compound & case & theory & remark & result \\
\hline
Ti substituting for one Mo atom at a depth of 2.5 Å in Mo(111) & - & r2SCAN+rVV10 on rescaled rev-vdW-DF2 geometries & the same calculation in rev-vdW-DF2 missed its lab check on pure metals & substitution energy (Ti taken from solid Ti, Mo returned to solid Mo) -0.63 eV; segregation energy (from the like site 5.2 Å deep, negative if this site is favored) -0.06 eV \\
Ge in place of one Ti atom 1.0 Å below the Si-terminated C49-TiSi2(021) surface & axes a < c < b, Ge relaxes off the site & BEEF-vdW on rescaled rev-vdW-DF2 geometries & the same calculation in rev-vdW-DF2 missed its lab check on pure metals; the real surface would probably be partly covered by its own adatoms; metastable, as the impurity lies lower away from the site & substitution energy (Ge taken from solid Ge, Ti returned to solid Ti) 2.55 eV \\
Hf_Ni in NiSi(010) (Ni/Si-terminated, site depth 0.1 Å) & axes b < a < c, Hf relaxes off the site & r2SCAN+rVV10 on rescaled rev-vdW-DF2 geometries & the same calculation in rev-vdW-DF2 missed its lab check on pure metals; metastable, as a structure with a displaced host atom lies lower & substitution energy (Hf taken from solid Hf, Ni returned to ferromagnetic solid Ni) 0.03 eV; segregation energy (from the like site 5.0 Å deep, negative if this site is favored) -2.34 eV \\
ferromagnetic Co(0001) surface with one top-plane Co atom replaced by Ir & - & rev-vdW-DF2 & this method missed its lab check on pure metals & substitution energy (Ir taken from solid Ir, Co returned to ferromagnetic solid Co) -0.02 eV; segregation energy (from the like site 4.0 Å deep, negative if this site is favored) -0.22 eV \\
Ir in place of one Ru atom in the top plane of the Ru(0001) surface & - & RPBE on rescaled rev-vdW-DF2 geometries & the same calculation in rev-vdW-DF2 missed its lab check on pure metals & substitution energy (Ir taken from solid Ir, Ru returned to solid Ru) -0.35 eV; segregation energy (from the like site 4.2 Å deep, negative if this site is favored) -0.11 eV \\
one Hf atom filling a single Si vacancy in the top atomic layer of the Si-terminated (021) facet of ZrSi$_2$ & axes c < a < b & BEEF-vdW on rescaled rev-vdW-DF2 geometries & the same calculation in rev-vdW-DF2 missed its lab check on pure metals & substitution energy (Hf taken from solid Hf, Si returned to solid Si) 1.85 eV; segregation energy (from the like site 5.6 Å deep, negative if this site is favored) 0.24 eV \\
Al-terminated NiAl(100) with one Ni atom 4.3 Å below the surface replaced by W & - & RPBE on rescaled rev-vdW-DF2 geometries & the same calculation in rev-vdW-DF2 missed its lab check on pure metals; the clean slab may be magnetic & substitution energy (W taken from solid W, Ni returned to ferromagnetic solid Ni) 2.49 eV \\
Zn substituting for one Ti atom at a depth of 3.1 Å in Si/Ti-terminated TiSi(210) & axes b < c < a & RPBE on rescaled rev-vdW-DF2 geometries & the same calculation in rev-vdW-DF2 missed its lab check on pure metals & substitution energy (Zn taken from solid Zn, Ti returned to solid Ti) 2.79 eV; segregation energy (from the like site 5.1 Å deep, negative if this site is favored) -0.26 eV \\
Mo_Al in RuAl(110) (Al/Ru-terminated, site depth 4.2 Å) & - & r2SCAN+rVV10 on rescaled rev-vdW-DF2 geometries & the same calculation in rev-vdW-DF2 missed its lab check on pure metals; the slab may have a lower magnetic state & substitution energy (Mo taken from solid Mo, Al returned to solid Al) 0.56 eV \\
substitutional Bi on the W site in amorphous W$_4$N & mean over sites & r2SCAN & not checked against measurements; a learned potential made the glass & substitution energy (against bulk Bi and bulk W) 2.73 eV \\
substitutional In on the Zr site in amorphous Zr$_{41}$Si$_{11}$N$_{48}$ & mean over sites & RPBE on r2SCAN geometries & not checked against measurements; a learned potential made the glass & substitution energy (against bulk In and bulk Zr) 4.06 eV \\
substitutional Au on the Ta site in amorphous TaB$_2$ & mean over sites & PBEsol on r2SCAN geometries & not checked against measurements; a learned potential made the glass & substitution energy (against bulk Au and bulk Ta) 3.32 eV \\